quartz (SiO2) (P3_221), point defect O_i, net magnetization 1 μB (q = -1), 0 μB (q = -2), metastable geometry for q = -1 by DFT-r2SCAN (remark: such energies were too low in their lab check) -> vertical optical emission energy, conduction band to defect, charge -1 before capture 0.83 eV, vertical photoionization energy for electron emission from charge state -2 4.67 eV, vertical PL energy, valence band hole captured by the defect at q = -2 1.94 eV, vertical optical transition energy for hole ionization at q = -1 5.78 eV
clean Ru(0001), inhibitor layer of methanesulfonic acid (bound by MeSO3H → CH3SO3* + ½ H2), surface cell area 1.57 nm² by RPBE//r²SCAN+rVV10 (remark: r2SCAN+rVV10 missed its lab check on layers' densities and losses) -> saturation density of molecules, until sites are exhausted or further molecules bind over 1.4 eV more weakly than the first 4.4 molecules per nm²
amorphous mixed oxide of indium, gallium and zinc in the atomic proportions 2:1:1, O atom (bonded to 2 In, 1 Ga and 1 Zn at 1.87 to 2.26 Å), defect-free, melt-quenched sample 3 by DFT-r2SCAN (remark: such values missed their lab check; a learned potential made the glass) -> C_Q(¹⁷O) 2.28 MHz, η_Q 0.69
ZrCp(NMe2)3 adsorbed on Mo(110), with half a layer of O in threefold hollows (2×1), molecularly adsorbed at 0.89 per nm² by rev-vdW-DF2 (remark: not checked against measurements; at best metastable, as a reacted form is lower in r2SCAN+rVV10) -> E_ads (negative for stable adsorption) -1.71 eV
removal of one iodine atom from an isolated GeHI3 molecule to leave GeHI2 by PBE0-D3(BJ)//ωB97X-D3(BJ) (remark: not checked against measurements) -> BDE(0 K) 2.53 eV
gas-phase dissociative ionization e⁻ + Mo(O)Me → MoMe + O⁺ + 2 e⁻ by r²SCAN-D4//ωB97X-D3(BJ) (remark: not checked against measurements) -> thermodynamic threshold (T = 0 K) 19.78 eV
β-Si3N4(0001) with 6.0 NH2 and 6.0 NH per nm², C atom (in CH5AlN; bonded to 3 H and Al) of the adsorbed product of the step N-AlMe2* + NH3 → N-AlMe(NH2)* + CH4 (earlier: AlMe3 monomer binds at N-H and loses Me as CH4), coverage 0.67 per nm² by r²SCAN ΔSCF on r²SCAN+rVV10 geometries (remark: not checked against measurements; the product may have lower forms) -> C 1s XPS chemical shift vs. gas-phase Al(CH3)3 (its C bonded to 3 H and Al) -2.07 eV, initial-state C 1s binding-energy shift vs. C bound to 3 H and Al in gas-phase trimethylaluminum -0.96 eV, final-state (screening) part of the C 1s shift (relative to C bonded to 3 H and Al in gaseous AlMe3) -1.11 eV
AlH2(N(CH3)3) adsorbed on Al/Rh-terminated RhAl(110) by rev-vdW-DF2 -> smallest bond length between Al of the adsorbate and Rh of the surface 2.47 Å, nearest-neighbor distance from adsorbate Al to surface Al 2.88 Å, smallest bond length between H of the adsorbate and Rh of the surface 1.66 Å, Al-N bond length of the adsorbed species 2.09 Å, longest C-N bond length in the adsorbate 1.49 Å, longest Al-H bond length in the adsorbate 1.96 Å
isolated W atom on Cu(111) precovered with 1/4 monolayer of S by RPBE (remark: the same calculation in r2SCAN+rVV10 missed its lab check on metal adatoms; the added element's arrangement is assumed) -> ΔE_ads from the free atom (negative = exothermic) -6.675 eV
gaseous Ta(NtBu)(OH), name: (tert-butylimido)(hydroxo)tantalum by ωB97M-V//ωB97X-D3(BJ) (remark: spin-contaminated) -> S–T gap E_triplet − E_singlet (without ZPVE) 0.46 eV
the reaction NH* → H* + N* on Si-terminated NiSi2(111) by r²SCAN+rVV10//rev-vdW-DF2 (remark: the same calculation in rev-vdW-DF2 missed its lab check) -> activation energy from the adsorbed reactant 1.31 eV
am-InGaZnO4, O atom (bonded to 1 In, 1 Ga and 2 Zn at 1.86 to 2.19 Å), defect-free, melt-quenched sample 2 by DFT-r2SCAN (remark: such values missed their lab check; a learned potential made the glass) -> C_Q(¹⁷O) 4.81 MHz, η_Q 0.67
holes self-trapped as a peroxide in the +2 charge state in amorphous indium zinc oxide (In:Zn atomic ratio 5:1), on atoms within a few Å of an O site at the top of the valence band, originally bonded to Zn at 1.94 Å, In at 2.08 Å, In at 2.11 Å, Zn at 2.18 Å by DFT-r2SCAN (remark: a learned potential made the glass; not checked against measurements, and a related check on crystals missed; one site in one model) -> (2+/0) CTL below the CBM 0.88 eV, (2+/0) CTL above the VBM 0.05 eV
fluorinated monoclinic HfO2(-111) with a surface F density of 18.3 × 10¹⁴ cm⁻², C atom (bonded to 3 H and N; one of 8 alike) of intact adsorbed Hf(NMe2)4, adsorbed at an areal density of 0.76/nm² by r²SCAN on r²SCAN+rVV10 geometries (remark: the surface is metastable, as it has a lower form; a bond of the surface opens) -> ground-state Bader charge of C 0.31 e, final-state Bader charge of C, including the core-hole charge -0.80 e, adsorbate Bader electron gain in the core-hole state (overstates charge transfer) 0.15, difference between the highest and lowest initial-state C 1s shifts of like atoms 0.90 eV
hexagonal La2O3 (P-3m1), Ti on La's site by DFT-HSE06 (remark: this method missed its lab check on levels) -> zero-phonon line for hole capture in charge state 0 4.07 eV, Franck–Condon shift for hole capture at charge 0 1.46 eV, average phonon energy ⟨ħω⟩ for hole trapping at a defect of charge 0 68 meV, lower bound to the Huang-Rhys S factor for hole capture at a centre in charge state 0 21.6, classical hole capture barrier (q = 0) 1.17 eV, E_em (radiative h⁺ capture, initial charge 0) 2.61 eV
WI4 on W(110) by r²SCAN+rVV10//rev-vdW-DF2 (remark: the same calculation in rev-vdW-DF2 missed its lab check; some starts fell apart, so it may be short-lived) -> adsorption energy (negative values indicate binding) -7.72 eV, E_form (ref. W(s), HI(g), H2(g)) -8.17 eV
gas-phase oxidative addition Ru(Me-amd)2(CO) + HCl → RuH(Me-amd)2Cl(CO), Me-amd: N,N'-dimethylacetamidinate by transition-state theory with Eckart tunneling on ωB97M-V//ωB97X-D3(BJ) (remark: this method missed its lab check on rates; part of the path wasn't followed, so the barrier may be higher; one step's saddle wasn't found in DFT; overstated, as the saddle lies below the reactants; may be far slower at low pressure) -> decadic logarithm of the fraction of reactive collisions in the infinite-pressure limit at 100 °C -1.1, decadic logarithm of the fraction of reactive collisions in the infinite-pressure limit at 200 °C -1.6, decadic logarithm of the fraction of reactive collisions in the infinite-pressure limit at 300 °C -2.0, decadic logarithm of the fraction of reactive collisions in the infinite-pressure limit at 400 °C -2.2
Ir + Tl system (two neutral atoms in free space), lowest electronic state found, relative to the separated-atom limit by scalar-relativistic LDA (remark: not checked against measurements) -> interatomic potential at 1 Å 356.2 eV, interatomic potential at 1.1 Å 226.3 eV
zinc-blende InP (F-43m), interstitial P, charge +1, atom: P with 2 P at 2.22 Å and 1 In at 2.46 Å, part of the defect by PBEsol ΔSCF on r²SCAN geometries (remark: such values missed their lab check, which had only other elements; one k-point can split like atoms by about 0.3 eV) -> P 2p BE shift vs. pristine crystal 0.80 eV
m-ZrO2 (011) slab in vacuum (P21/c, 8 cation layers), 3 × (O → NH) per face per cell, cell area 38 Å² by PBEsol on r²SCAN+rVV10 geometries (remark: not checked against measurements) -> E_surf (mean of both faces, relative to the crystal and free NH3 and H2O at 0 K) 2.63 J m-2, energy measured from bulk monoclinic (P21/c) and reservoirs of free NH3 and H2O at 0 K 779.3 meV per cation, reaction energy relative to the bare film per O replaced by NH, with NH3 consumed and H2O released (negative if favorable) 0.902 eV
single Mo dopant replacing a host atom 4.5 Å under the Pd(111) surface by BEEF-vdW on rescaled rev-vdW-DF2 geometries (remark: the same calculation in rev-vdW-DF2 missed its lab check on pure metals) -> formation energy of substitutional Mo on the Pd site (referenced to the elemental solids) -1.01 eV
Xe + Hg system (two neutral atoms in free space), lowest electronic state found, relative to the separated-atom limit by scalar-relativistic Hartree-Fock (remark: not checked against measurements) -> interatomic potential at 1.5 Å 50.20 eV, interatomic potential at 1.6 Å 35.23 eV, interatomic potential at 1.8 Å 18.09 eV, interatomic potential at 2 Å 9.810 eV, interatomic potential at 2.2 Å 5.597 eV, interatomic potential at 2.4 Å 3.323 eV
vacancy-compensated Sr-doped Pca2₁ HfO2, Sr on 3.12% of cation sites and vacancies on 1.56% of O sites, (001) film, in-plane biaxial strain -3%, a single quasi-random Hf31SrO63 configuration by r²SCAN+rVV10 -> density 10.737 g/cm³, effective phonon frequency of the polar modes 331 cm⁻¹
gas-phase reaction IrH(CO)4 + N2H4 → Ir(NH2NH)(CO)4 + H2 by ωB97M-V//ωB97X-D3(BJ) (remark: this method missed its lab check on transition metals' reaction enthalpies; a species has a lower, rearranged form) -> ΔH_r(T = 298 K) 104.5 kJ/mol, Gibbs free energy of reaction at 100 °C and 1 bar 117.9 kJ/mol, Gibbs free energy of reaction at 200 °C and 1 bar 121.3 kJ/mol, Gibbs free energy of reaction at 300 °C and 1 bar 124.4 kJ/mol, Gibbs free energy of reaction at 400 °C and 1 bar 127.2 kJ/mol
the reaction TiNF3* → TiF3* + N* on N/Ti-terminated TiN(100) by r²SCAN+rVV10//rev-vdW-DF2 (remark: the same calculation in rev-vdW-DF2 missed its lab check; the saddle has no imaginary mode on a rigid slab; the top lies below the separated reactants or products) -> activation energy from the adsorbed reactant 2.98 eV
cubic Si (Fd-3m), nickel interstitial at the Lomer edge dislocation, Burgers vector 1/2⟨110⟩, line along ⟨110⟩, glide plane (001), core structure: 5/7 ring, one defect per 15.4 Å of line by DFT-r2SCAN (remark: the crystal between the cell's cores is strongly sheared) -> shortest interatomic distance to Ni at the core in charge state 0 2.27 Å, net atomic charge of Ni at the dislocation core from Löwdin population analysis, charge state 0 0.48 e, distance r from the core center, most stable site, charge state 0 2.7 Å, percentage excess in Voronoi volume, in the pristine core, at its preferred site in charge state 0 12.8 %
interstitial H near the interface of amorphous Al2O3 on amorphous In3GaZn2O8, 2.1 Å into the amorphous In3GaZn2O8 from interface 1, bonded to 1 O at charge +1, bonded to 1 In + 1 Zn at charge -1 by DFT-HSE06 (remark: one site in one model; one charge is only metastable; includes a wider rearrangement of the stack; this method missed its lab check) -> (+1/-1) charge transition level above the VBM of amorphous In3GaZn2O8 3.34 eV, trap depth below the conduction band of amorphous In3GaZn2O8, +1/-1 transition -1.08 eV, (+1/-1) charge transition level above the VBM of amorphous Al2O3 3.18 eV, trap depth below the conduction band of amorphous Al2O3, +1/-1 transition 2.26 eV
wurtzite AlN with Fe on 16.7% of the cation sites, stress-free, one quasi-random Al40Fe8N48 cell by r²SCAN+rVV10 (remark: an electronic state is unsure) -> average Bader charge of Al 2.50 e, average Bader charge of Fe 1.54 e, average Bader charge of N -2.34 e
Fe on Mo's site in free-standing monolayer 2H-MoTe2 by DFT-HSE06 (remark: such values missed their lab check) -> (0/-) CTL above the VBM 0.88 eV, (0/-) CTL below the CBM 0.69 eV, vacuum-aligned ε(0/-1) -4.34 eV
gas-phase dissociation GaCl2(NEt2)⁺ → GaCl(NEt2) + Cl⁺ by ωB97M-V//ωB97X-D3(BJ) (remark: not checked against measurements) -> reaction energy for dissociation at 0 K 9.26 eV
RhCl(PF3)2* → Rh(PF3)2* + Cl* on Rh(111) precovered with 6.4 CH3/nm², supercell area of 1.57 nm² by rev-vdW-DF2 (remark: the saddle has no imaginary mode on a rigid slab) -> transition-state Rh–Cl bond length for the bond being broken 2.86 Å, q_ads(TS), net Bader charge -0.51 e, zero-point energy correction to the forward activation energy -0.01 eV
Ni substituting for Al at the Σ9 (221)[1-10] symmetric tilt grain boundary in CsCl-type NiAl, one antisite atom per 0.74 nm² by DFT-r2SCAN (remark: not checked against measurements; the cut leaves faces that lie above the crystal's plain ones) -> antisite-induced change in the ideal work of separation, per antisite atom, in the Rice-Wang model (negative if cohesion is weakened), antisite atom at the lowest-energy site on either fracture surface 0.02 eV, ΔW_sep per area (antisite at its most stable site on either fracture surface) 0.00 J m-2, free-surface segregation energy of an antisite atom from a substitutional site in bulk NiAl to its most stable site on either fracture surface (negative if bound) -0.26 eV